Simulation summary

EtSH adsorbed on Si(100)-(2×1), with one H on each dimer atom, coverage 0.85 per nm², intact by r2SCAN+rVV10 -> surface deformation energy 0.01 eV, deformation energy of the adsorbate 0.00 eV, adsorbate-surface interaction energy relative to the deformed fragments -0.29 eV, ΔEc,nl on adsorption (nonlocal dispersion term) -0.20 eV